According to ωB97M-V/SMD//B3LYP-D4, NH2O⁻-induced Si–Si bond breaking in water at a Si(OH)-Si vertex of the H-passivated Si10 cage mimicking Si(111) (plus 3 explicit H2O, etchant conc. 1 M, proceeding associatively) (remark: this method missed its lab check) has an electronic energy change on forming the reactant complex from the isolated reactants of -86.4 kJ/mol, an electronic energy of the first saddle point (Si–O bond making with H transfer) relative to the separated-reactant asymptote of -37.0 kJ/mol, an electronic energy of INT1 (adduct) relative to the isolated reactants of -81.5 kJ/mol, an electronic energy change from the isolated reactants to the second intermediate (bond cleaved, center bearing a new group) of -73.6 kJ/mol, an electronic energy of the third saddle point (H transfer) relative to the separated-reactant limit of -38.4 kJ/mol and an electronic energy change from the isolated reactants to the product complex of -141.0 kJ/mol.
According to ωB97M-V/SMD//B3LYP-D4, the rupture of the Si–N linkage upon H2F3⁻ attack on Si(OH)3–NHSi(OH)3 (a molecular model of silicon nitride) in aqueous media (plus 3 explicit H2O, etchant conc. 1 M, proceeding associatively) (remark: this method missed its lab check) has an electronic energy change on forming the reactant complex from the isolated reactants of -77.6 kJ/mol, an electronic energy of the first saddle point (Si–F bond making with H transfer) relative to the separated-reactant asymptote of -47.1 kJ/mol, a ΔEel(separated reactants → intermediate adduct) of -115.7 kJ/mol, an electronic energy ΔEel of the second TS (H transfer with rupture of the Si–N bond) referenced to the infinitely separated reactants of -84.1 kJ/mol and an electronic energy change from the isolated reactants to the product complex of -140.8 kJ/mol.
At the ωB97M-V/SMD//B3LYP-D4 level, the wet-etch step in which F⁻(aq) cleaves the Si-Si bond of Si(OH)3-Si(GeH3)3 (cluster model of SiGe) (plus 3 explicit H2O, etchant conc. 1 M, proceeding associatively) (remark: this method missed its lab check) shows an electronic energy change on forming the reactant complex from the isolated reactants of -63.0 kJ/mol, a ΔE‡_el (separated reactants → TS1, Si-F bond formation) of -45.8 kJ/mol, an electronic energy of INT1 (adduct) relative to the isolated reactants of -61.1 kJ/mol, an electronic energy of TS2 (Si–Si bond cleavage) relative to separated reactants of -45.1 kJ/mol, an electronic energy change from the isolated reactants to the second intermediate (bond cleaved, center bearing a new group) of -84.0 kJ/mol and an electronic energy of the third saddle point (H transfer) relative to the separated-reactant limit of -55.3 kJ/mol.
According to ωB97M-V/SMD//B3LYP-D4, HF2⁻-induced Si-H bond rupture in the Si(GeH3)3-H cluster of SiGe, with NH4⁺, in water (associative mechanism, 3 additional explicit waters, preformed etchant complex at 1 mol/L) (remark: this method missed its lab check) has an electronic energy change on forming the reactant complex from the isolated reactants of -32.3 kJ/mol, a ΔEel(separated reactants → intermediate adduct) of 11.4 kJ/mol, a relative electronic energy of TS2 (Si–H scission with H transfer, separated reactants = 0) of 39.8 kJ/mol and an electronic energy change from the isolated reactants to the product complex of -69.0 kJ/mol.
According to ωB97M-V/SMD//B3LYP-D4, the aqueous cleavage of the Si-O bond of SiF3-OHf(OH)3 (a cluster model of a silicate of Hf) by water (helped by H3PO4) (3 further explicit waters, etchant at 1 mol/L, associative path) (remark: this method missed its lab check; includes the metal's uptake of water; the metal may hold too few waters; forms with a further bridge, which can be much lower, were left out) has an electronic energy change on forming the reactant complex from the isolated reactants of -136.4 kJ/mol, a TS1 electronic energy relative to infinitely separated reactants (Si-O bond forming, 2 H transfers) of -120.5 kJ/mol, an electronic energy of INT1 (adduct) relative to the isolated reactants of -145.1 kJ/mol, a ΔE(TS2, H transfer) relative to separated reactants of -120.4 kJ/mol, an Eel(INT2, adduct) − Eel(separated reactants) of -127.0 kJ/mol and an Eel(TS3, Si–O forming) − Eel(separated reactants) of -109.4 kJ/mol.
At the ωB97M-V/SMD//B3LYP-D4 level, the rupture of the Si–N linkage upon HF2⁻ attack on SiF3–NHSiH3 (a molecular model of silicon nitride) in aqueous media (plus 2 explicit H2O, etchant conc. 1 M, proceeding associatively) (remark: this method missed its lab check) shows an electronic energy change on forming the reactant complex from the isolated reactants of -28.9 kJ/mol, an electronic energy of the first saddle point (Si–F bond making with H transfer) relative to the separated-reactant asymptote of -28.9 kJ/mol, an electronic energy of INT1 (adduct) relative to the isolated reactants of -84.4 kJ/mol, a ΔE(TS2, H transfer) relative to separated reactants of -63.4 kJ/mol, an Eel(INT2, adduct) − Eel(separated reactants) of -62.5 kJ/mol and a ΔEel of TS3 relative to the separated reactants, Si-O formation and a single H transfer of -69.9 kJ/mol.
According to ωB97M-V/SMD//B3LYP-D4, the aqueous cleavage of the Si-N bond of SiCl(OH)2-NHSiH3 (a cluster model of nitride with leftover Cl) by HF with H3PO4 (associative mechanism, 3 additional explicit waters, preformed etchant complex at 1 mol/L) (remark: this method missed its lab check) has an electronic energy change on forming the reactant complex from the isolated reactants of -44.5 kJ/mol, an electronic energy of the first saddle point (Si–O bond making with H transfer) relative to the separated-reactant asymptote of -23.0 kJ/mol, an electronic energy of INT1 (adduct) relative to the isolated reactants of -24.7 kJ/mol, a ΔE(TS2, H transfer) relative to separated reactants of -20.5 kJ/mol, an Eel(INT2, adduct) − Eel(separated reactants) of -54.0 kJ/mol and an electronic energy of the third transition state relative to the separated reactants (Si-F forms and 2 H transfers) of -30.1 kJ/mol.
According to ωB97M-V/SMD//B3LYP-D4, the aqueous cleavage of the Si-N bond of Si(NH2)2(OH)-NHSiH3 (a cluster model of silicon nitride) by water (6 further explicit waters, in pure water, associative path) (remark: this method missed its lab check) has an electronic energy change on forming the reactant complex from the isolated reactants of -47.6 kJ/mol, a ΔE‡_el (separated reactants → TS1, Si-O bond formation) of -19.5 kJ/mol, an electronic energy of INT1 (adduct) relative to the isolated reactants of -29.1 kJ/mol, a ΔE(TS2, H transfer) relative to separated reactants of -15.8 kJ/mol, an Eel(INT2, adduct) − Eel(separated reactants) of -20.0 kJ/mol and a relative electronic energy of TS3 (transfer of 2 H, separated reactants = 0) of -16.8 kJ/mol.
At the ωB97M-V/SMD//B3LYP-D4 level, water-induced Si–Si bond scission in the Si(OH)3-Si(SiH3)3 cluster model of silicon in aqueous solution (microsolvated by 3 additional waters, in pure water, associative channel) (remark: this method missed its lab check) shows an electronic energy change on forming the reactant complex from the isolated reactants of -51.1 kJ/mol, a ΔE‡_el (separated reactants → TS1, Si-O bond formation) of -5.2 kJ/mol, an electronic energy of INT1 (adduct) relative to the isolated reactants of -7.8 kJ/mol, a TS2 electronic energy relative to separated reactants (Si-Si bond breaking, H transfer) of 23.8 kJ/mol, an electronic energy change from the isolated reactants to the second intermediate (bond cleaved, center bearing a new group) of -16.2 kJ/mol and a relative electronic energy of TS3 (transfer of 2 H, separated reactants = 0) of 11.2 kJ/mol.
According to ωB97M-V/SMD//B3LYP-D4, the rupture of the Si–N linkage upon H2PO4⁻ attack on Si(NH2)F2–NHSiH3 (a molecular model of silicon nitride) in aqueous media (plus 3 explicit H2O, etchant conc. 1 M, proceeding associatively) (remark: this method missed its lab check) has an electronic energy change on forming the reactant complex from the isolated reactants of -40.4 kJ/mol, an electronic energy of the first saddle point (Si–O bond making with H transfer) relative to the separated-reactant asymptote of -23.7 kJ/mol, an electronic energy of INT1 (adduct) relative to the isolated reactants of -108.5 kJ/mol, a second-transition-state electronic energy ΔE measured from the isolated reactants (Si–O bond making) of -75.1 kJ/mol, an Eel(INT2, adduct) − Eel(separated reactants) of -94.0 kJ/mol and an electronic energy of the third saddle point (H transfer) relative to the separated-reactant limit of -80.2 kJ/mol.
At the ωB97M-V/SMD//B3LYP-D4 level, aqueous HF-assisted peracetic acid oxidation of the Si-Si bond of SiH(SiH3)F-SiH3, a cluster model for silicon (stepwise oxidation mechanism, with 3 additional explicit waters, etchant as a preformed complex at 1 M) (remark: this method missed its lab check) shows an electronic energy change on forming the reactant complex from the isolated reactants of -31.2 kJ/mol, an electronic energy of the first saddle point (Si–O bond making with H transfer) relative to the separated-reactant asymptote of -18.9 kJ/mol, a ΔEel(separated reactants → intermediate adduct) of -14.9 kJ/mol, an electronic energy of the second transition state relative to the separated reactants (Si-O forms, Si-Si breaks, O-O breaks and 3 H transfers) of 28.9 kJ/mol and an electronic energy change from the isolated reactants to the product complex of -574.3 kJ/mol.
According to ωB97M-V/SMD//B3LYP-D4, Ga–O bond cleavage in GaCl2(H2O)-OGa(OH)2(H2O) (a cluster model of Ga2O3) by HF together with H3O⁺ in aqueous solution (route starting with metal binding of the new group, in 1 M pre-associated etchant with 3 extra explicit solvent waters) (remark: this method missed its lab check; includes the metal's uptake of water; the metal may hold too few waters; forms with a further bridge, which can be much lower, were left out) has an electronic energy change on forming the reactant complex from the isolated reactants of -147.3 kJ/mol, a ΔE‡_el (separated reactants → TS1, Ga-F bond formation) of -127.1 kJ/mol, an Eel(intermediate) − Eel(separated reactants) with the bond intact and a new non-H2O ligand on the metal of -138.9 kJ/mol and an electronic energy change from the isolated reactants to the product complex of -134.5 kJ/mol.
At the ωB97M-V/SMD//B3LYP-D4 level, the aqueous oxidation of the Si-Si bond of SiH2-SiH2 in the ring SiH2(SiH2)4 (a cluster model of amorphous silicon) by peracetic acid (microsolvated by 3 additional H2O, c(etchant) = 1 mol/L, oxidation in multiple steps) (remark: this method missed its lab check) shows an electronic energy change on forming the reactant complex from the isolated reactants of -35.6 kJ/mol, a TS1 electronic energy relative to infinitely separated reactants (Si-O bond forming, 3 H transfers) of 45.4 kJ/mol, a ΔEel(separated reactants → intermediate adduct) of 42.5 kJ/mol, a ΔE_TS2 vs. isolated reactants, Si-O formation + Si-Si scission + O-O scission + H transfer of 53.3 kJ/mol and an electronic energy change from the isolated reactants to the product complex of -534.5 kJ/mol.
At the ωB97M-V/SMD//B3LYP-D4 level, the aqueous cleavage of the Si-Ge bond of Si(OH)2-Ge on an edge of a ten-atom cage cut from silicon and capped with H, as on a (100) face, with Si elsewhere (a cluster model of SiGe) by water (microsolvated by 3 additional waters, in pure water, associative channel) (remark: this method missed its lab check) shows an electronic energy change on forming the reactant complex from the isolated reactants of -48.7 kJ/mol, a ΔE‡_el (separated reactants → TS1, Si-O bond formation) of -4.2 kJ/mol, an electronic energy of INT1 (adduct) relative to the isolated reactants of -8.5 kJ/mol, an electronic energy ΔEel of the second TS (H transfer with rupture of the Si–Ge bond) referenced to the infinitely separated reactants of 9.6 kJ/mol, an electronic energy change from the isolated reactants to the second intermediate (bond cleaved, center bearing a new group) of -10.5 kJ/mol and a relative electronic energy of TS3 (transfer of 2 H, separated reactants = 0) of 6.4 kJ/mol.
At the ωB97M-V/SMD//B3LYP-D4 level, the breaking of the Ga-N bond in a cluster model of GaN, GaF2(H2O)-NHGa(OH)2(H2O), on reaction with OH⁻ in the aqueous phase (3 extra explicit H2O, [etchant] = 1 M, hydrolysis pathway) (remark: this method missed its lab check; includes the metal's uptake of water; the metal may hold too few waters; forms with a further bridge, which can be much lower, were left out) shows an electronic energy change on forming the reactant complex from the isolated reactants of -147.3 kJ/mol, an Eel(TS) − ΣE_el(isolated reactants) for Ga–N cleavage of -89.0 kJ/mol and an electronic energy change from the isolated reactants to the product complex of -151.1 kJ/mol.
At the ωB97M-V/SMD//B3LYP-D4 level, In–O bond cleavage in InCl2(H2O)-OIn(OH)2(H2O) (a cluster model of In2O3) by HF together with H3O⁺ in aqueous solution (route starting with metal binding of the new group, in 1 M pre-associated etchant with 3 extra explicit solvent waters) (remark: this method missed its lab check; a structure keeps a stray imaginary mode; includes the metal's uptake of water; the metal may hold too few waters; forms with a further bridge, which can be much lower, were left out) shows an electronic energy change on forming the reactant complex from the isolated reactants of -211.3 kJ/mol.